Calculated properties

crystal & symmetry & system & theory & remark & result \\
\hline
reactant complex of the gas-phase protolysis Ru(EtCp)(dmpd) + HCOOH → Ru(HCOO)(dmpd) + EtCpH & - & singlet; EtCpH: 1-ethylcyclopentadiene, dmpd: 2,4-dimethylpentadienyl & r2SCAN-D4//ωB97X-D3(BJ) & not checked against measurements & enthalpy at 298 K relative to the separated reactants -40.7 kJ/mol \\
non-crystalline In–Ga–Zn oxide with [In]:[Ga]:[Zn] = 1:2:1 & - & O atom (bonded to 2 In and 1 Zn; 2.53 Å from the defect) at interstitial H (charge +1; as a hydroxyl; nearest metals Zn at 2.4 Å, Ga at 2.4 Å, In at 2.6 Å, In at 2.6 Å and In at 2.7 Å) & HSE06 on r2SCAN geometries & such values missed their lab check; a learned potential made the glass & quadrupole coupling C_Q of ¹⁷O 4.90 MHz \\
pristine β-Mo$_{2}$N(001) & - & etch step CH3F(g) → CH3 (on 1 Mo) + F (on 1 Mo) (CH3F breaking its C-F bond), in-plane supercell area: 1.44 nm2 & RPBE//r2SCAN+rVV10 & not checked against measurements; its electronic state is in doubt; r2SCAN+rVV10's magnetism here may be an artefact; the surface is metastable, as it has a lower form & adsorption energy before reaction (negative if bound) 0.07 eV; reaction energy (from the separated reactants to the product) -1.57 eV \\
γ-InSe (R3m) doped with Sn on 2% of the In sites (3.4×10²⁰ cm⁻³) & - & bulk layered crystal, periodic array of neutral dopants, site beside 3 Se and 1 In (in its layer's upper half, along z), at the undoped r2SCAN+rVV10 lattice, site symmetry m, no spin-orbit coupling & TASK on r2SCAN+rVV10 geometries & not checked against measurements; another form is close in energy, and other methods may prefer it & shift of the valence band edge on doping (aligned at the host's cores) -0.012 eV; spectral weight kept by the valence band edge 99 %; share of the valence band edge on Sn 0.4 %; spin splitting of the valence band edge (minority minus majority) 0.008 eV; shift of the conduction band edge on doping (aligned at the host's cores) -0.035 eV; spectral weight kept by the conduction band edge 69 % \\
a-SiO$_{2}$ surface at a coverage of 4.1 OH/nm² & - & band of the symmetric C-H stretch of CH2 bonded to two C (2 modes per cell) at the reacting site after the step O-H* + SiMe3(NC4H8) → O-SiMe2(NC4H8)* + CH4, slab model with a cell area of 1.5 nm² & rev-vdW-DF2 & one small patch, and a learned potential made the glass; the product may have lower forms & mean length of the stretching bonds 1.103 Å \\
HfZrO$_{4}$ & Pc, #7 & $\mathrm{H_{i}}$-$\mathrm{Al_{Zr}}$ pair, polar orthorhombic phase, Hf and Zr in alternate (001) planes, charge +1, spin 1/2, about C1 symmetry, nucleus: O with 1 Zr at 2.04 Å, 1 Hf at 2.11 Å and 1 O at 2.28 Å, with the most spin & HSE06 & a lower, rearranged state exists & isotropic ¹⁷O hyperfine coupling a -44.5 MHz; axial ¹⁷O hyperfine coupling b (A∥ = a + 2b) -97.8 MHz; quadrupole coupling eQVzz/h of ¹⁷O -10.5 MHz; field-gradient asymmetry η 0.28; net spin on the atom (in its Voronoi cell) 0.619 electrons; net s spin on the atom (in its PAW sphere) 0.010 electrons \\
hydroxylated α-Al2O3(0001), with 15.3 bridging OH per nm² & - & band of the antisymmetric Hf-O stretch of O bonded to two Al and Hf (mixed with the skeletal bend at Al bonded to six O; one mode per cell) at the reacting site before the step O-H* + (O)2HfCl2* → (O)3HfCl* + HCl (earlier: HfCl4 binds at O-H and loses Cl as HCl, then the grafted group loses Cl as HCl to another O-H), 1.4 nm² cell & r2SCAN+rVV10 & - & mean length of the stretching bonds 1.921 Å; Cartesian force constant between the bond's two atoms (along the bond) 21.8 eV/Å² \\
Ga$_{3}$AlP$_{4}$ & P$\bar{4}$3m, #215 & $\mathrm{C_{Al}}$ center, chemically ordered alloy, elemental reservoirs (Δμ$_{i}$ = 0 for all species) & rev-vdW-DF2 with HSE06 band edges & not checked against measurements & formation energy with Fermi level in mid gap 4.49 eV; most stable charge with Fermi level in mid gap 1 e \\
metathesis reaction PtH(CH$_{3}$)(CO)$_{2}$ + SiH$_{4}$ → PtH$_{2}$(CO)$_{2}$ + SiH$_{3}$CH$_{3}$ in the gas phase & - & - & ωB97M-V on a saddle from the learned potential OrbMol-v2 & not checked against measurements; DFT didn't confirm this saddle & transition-state electronic energy relative to the separated reactants (singlet path, step 2 of 2) 111.4 kJ/mol \\
P on Ru's site in amorphous Ru70Ta30 & - & mean over sites & RPBE on r2SCAN geometries & not checked against measurements; a learned potential made the glass; sites were chosen for an easy hop of the host's atom & binding energy to a neighbouring Ru vacancy (positive if they attract) 0.20 eV; barrier to hop into a neighbouring Ru vacancy 0.33 eV \\
the gas-phase reaction HfH(OMe)3 → Hf(OMe)3 + H & - & - & a collision-limit estimate on CCSD(T)//PBE0-D3(BJ) & not checked against measurements & log10 of an upper bound on the high-pressure rate constant in s⁻¹ (200 °C) -19.6; log10 of an upper bound on the high-pressure rate constant in s⁻¹ (300 °C) -13.1; log10 of an upper bound on the high-pressure rate constant in s⁻¹ (400 °C) -8.6 \\
C & Fd$\bar{3}$m, #227 & N on an interstitial site at the Shockley partial with a 90° angle between Burgers vector and dislocation line, Burgers vector 1/6⟨112⟩, line along ⟨110⟩, glide plane (111), core structure: glide set, with the double-period reconstruction, one defect per 10.1 Å of line & r²SCAN & this method missed its lab check in Si; the core shifts or is rebuilt, so it depends on the defects' spacing & binding energy to the dislocation (positive if they attract, Fermi level 0.01 eV above the valence band) 7.59 eV; binding energy to the dislocation (positive if they attract, Fermi level 3.88 eV above the valence band) 6.31 eV \\
AlHI(ads) → AlI(ads) + H(ads) on Al/Cu-terminated θ-CuAl$_{2}$(101) & - & - & rev-vdW-DF2 & this method puts whole depositions too far uphill & reaction energy (each species adsorbed separately) -0.19 eV \\
TiSi$_{2}$ & Cmcm, #63 & $\mathrm{Au_{Si}}$ center, lowest-energy inequivalent site & r²SCAN & - & Bader charge of Au -1.19 e; magnetic moment of Au 0 μB; relaxation volume 5.5 Å³; shortest Au-Si distance 2.52 Å; shortest Au-Ti distance 2.77 Å \\
interstitial Ti in amorphous Al$_{2}$O$_{3}$ & - & charge state +3, averaged over the lowest-energy site in each cell & r²SCAN & this method missed its lab check; a learned potential made the glass & distance from Ti to its nearest atom 1.94 Å \\
2H-AlN & - & $\mathrm{Mo_{Al}}$ center, charge 0, spin 1/2, about Cs symmetry, nucleus: Mo with 5 N at 1.98 to 2.63 Å, part of the defect and with the most spin & PBEsol on HSE06 geometries & not checked against measurements; the ground state is unsure & quadrupole coupling eQVzz/h of ⁹⁵Mo -3.96 MHz \\
product complex of the gas-phase abstraction Rh(Me-amd)(CO)2 + O → Rh(CH3NC(CH2)NCH3)(CO)2 + OH & - & triplet; Me-amd: N,N'-dimethylacetamidinate & PW6B95-D3(BJ)//ωB97X-D3(BJ) & not checked against measurements & enthalpy at 298 K relative to the separated reactants -122.4 kJ/mol \\
bare (110) face of W & - & one impact of a neutral 75 eV Ar atom, incidence: normal, aim offset: 0.1 Å from center of widest top-layer gap, impact parameters: 1.57 Å (W, top) and 1.73 Å (W, top), slab: 0 K, depth origin: highest host atom (negative = above) & r2SCAN molecular dynamics & one trajectory, not a mean & distance from the projectile to its nearest atom (at 22.2 fs) 1.66 Å; distance from the projectile to its nearest atom (at 26.7 fs) 1.68 Å; distance from the projectile to its nearest atom (at 31.5 fs) 1.32 Å; distance from the projectile to its nearest atom (at 74.8 fs) 2.36 Å; distance from the projectile to its nearest atom (at 183.5 fs) 2.67 Å; distance from the projectile to its nearest atom (at 248.4 fs) 2.60 Å \\
freestanding (010)-oriented ZrO$_{2}$ thin film 6 cation layers thick, cut from the ferroelectric orthorhombic Pca2_1 phase & - & pristine surfaces, 1×2 in-plane supercell, bulk polarization along c & r2SCAN on r2SCAN+rVV10 geometries & not checked against measurements; it may have no barrier to the lower form; only metastable & surface energy (mean of both faces) 1.82 J/m2; energy relative to the bulk monoclinic (P21/c) phase 559.0 meV per cation; magnitude of the difference between its faces' vacuum levels 0.72 eV \\
Ru(0001) surface with a (2×2) overlayer of O in hcp hollows at 0.25 ML coverage & - & band of the Mo-O stretch of O bonded to Mo (one mode per cell) at the reacting site after the step MoO2Cl2 → MoO2Cl* + Cl*, slab model with a cell area of 1.0 nm² & r2SCAN+rVV10 & not checked against measurements; the product may have lower forms & infrared intensity (per cell, field normal to the surface) 110 km/mol \\
(Si2O)≡Si• + S near the interface of HfO$_{2}$/SiO$_{2}$ on Si(001) & - & 0.5 Å deep in Si, interface 4, bottom Si(001)/SiO$_{2}$ interface & HSE06 & one site in one model; the passivant also bonds to other atoms; its rebonding leaves an atom further out short of a bond; this method missed its lab check & isotropic Si-29 hyperfine coupling of the atom with the most spin (charge state 0) -296.5 MHz \\
gas-phase dissociative ionization e⁻ + SiMe3(iBu) → SiMe3 + iBu⁺ (rearranged) + 2 e⁻ & - & - & CCSD(T)//ωB97X-D3(BJ) & not checked against measurements & thermochemical threshold energy at 0 K 10.40 eV \\
reaction Al(N(CH3)2)(acac)* → Al(acac)* + N(CH3)2* on Al/Cu-terminated η2-CuAl(001) (axes b < c < a) & - & acac: acetylacetonate & optB88-vdW//rev-vdW-DF2 & the same calculation in rev-vdW-DF2 missed its lab check; the saddle has no imaginary mode on a rigid slab & activation barrier from the adsorbed reactant 1.07 eV \\
monoclinic HfO$_{2}$ & P2$_{1}$/c, #14 & $\mathrm{Au_{Hf}}$ center, relaxed off-site Au, interstitial–vacancy-like configuration, defect charge -3 & HSE06 & - & distance from Au to O (the 7th nearest O among the neighbors of Au and of its starting site) 3.49 Å; stretching force constant between Au and O (the 7th nearest O among the neighbors of Au and of its starting site) -0.2 eV/Å² \\
InSb & F$\bar{4}$3m, #216 & sheared along [11$\bar{2}$] on (111), cell otherwise free to relax & PBEsol & not checked against measurements & engineering shear strain at the peak stress 24.5 % \\
Si-Si oxidation in the SiF$_{3}$-SiH$_{3}$ silicon cluster model by H$_{2}$SO$_{5}$(aq) & - & 3 extra explicit H2O, preassociated etchant at 1 mol/L, multistep oxidation & r2SCAN-D4/SMD//B3LYP-D4 & this method missed its lab check; the change with temperature is unreliable & log10 of the Eyring rate per bond in s⁻¹ (80 °C, 1 mol/L of preassociated etchant) 4.3; log10 of the Eyring rate per bond in s⁻¹ (130 °C, 1 mol/L of preassociated etchant) 4.2 \\
Al$_{2}$SbAs & P$\bar{4}$m2, #115 & $\mathrm{Be_{Al}}$ center, chemically ordered alloy, elemental reservoirs (Δμ$_{i}$ = 0 for all species) & HSE06 & not checked against measurements & formation energy with Fermi level in mid gap 0.84 eV; most stable charge with Fermi level in mid gap -1 e; formation energy with Fermi level at valence band top (charge 0) 1.31 eV; formation energy with Fermi level at valence band top (charge -1) 1.52 eV \\
bare Ir(111) & - & ordered monolayer of the sulfonic acid C8H18O3S (R-SO3H → RSO3* + ½ H2, R = octyl), 3.93 molecules per nm², 1 per cell & optB88-vdW on rev-vdW-DF2 geometries & this kind of calculation missed its lab check; such changes were mostly too negative; noisy by about 0.05 eV & change in work function on coating -0.33 eV \\
periclase (MgO) & - & $\mathrm{Pd_{Mg}}$ center, charge -1, spin 1/2, about D4h symmetry, nucleus: Mg with 6 O at 1.92 to 2.13 Å, 4.3 Å from the atom with the most spin, mean of 2 alike & r2SCAN on HSE06 geometries & - & quadrupole coupling eQVzz/h of ²⁵Mg -12.3 MHz; net spin on the atom (in its Voronoi cell) -0.001 electrons \\
Ge(110) surface with each topmost Ge atom bonded to one H atom & - & etch step (*Ge)(*GeH)2Ge• + CCl4(g) → (*Ge)(*GeH)2GeCl + CCl3(g) (the dangling bond taking Cl from CCl4), lateral cell size: 1.36 nm² & RPBE//r2SCAN+rVV10 & not checked against measurements & adsorption energy before reaction (negative if bound) 0.18 eV; reaction energy (from the separated reactants to the separated products) -0.70 eV; reaction energy (from the separated reactants to the adsorbed products, before desorption) -0.55 eV; desorption energy of the gaseous product -0.14 eV \\
gas-phase ligand exchange Ni(dmap)2 + Si2H6 → NiH(dmap) + CH3N(CH3)CH2CH(CH3)OSiH2SiH3 & - & dmap: 1-dimethylamino-2-propoxide & transition-state theory with Eckart tunneling on r2SCAN-D4//ωB97X-D3(BJ) & not checked against measurements; needs a change of spin, so may be far slower; a path in another spin may be far faster & log10 of the rate constant in cm³ molecule⁻¹ s⁻¹ (100 °C, triplet path, high-pressure limit) -20.3; log10 of the rate constant in cm³ molecule⁻¹ s⁻¹ (200 °C, triplet path, high-pressure limit) -17.6; log10 of the rate constant in cm³ molecule⁻¹ s⁻¹ (300 °C, triplet path, high-pressure limit) -16.8; log10 of the rate constant in cm³ molecule⁻¹ s⁻¹ (400 °C, triplet path, high-pressure limit) -16.4 \\
Ru$_{2}$Al$_{3}$ & I4/mmm, #139 & self-supporting film (orientation (001), thickness 1.43 nm), 10-atomic-layer slab, both surfaces Al-terminated, unrelaxed spacing of 1.26 Å to the subsurface Ru layer, T = 300 K, transport along [010] & r²SCAN & not checked against measurements & ballistic conductance per width (Fermi level shifted by -0.2 eV) 9.93 G₀/nm; ballistic conductance per width (Fermi level shifted by -0.1 eV) 9.46 G₀/nm; ballistic conductance per width (Fermi level shifted by +0.1 eV) 8.60 G₀/nm; ballistic conductance per width (Fermi level shifted by +0.2 eV) 8.19 G₀/nm \\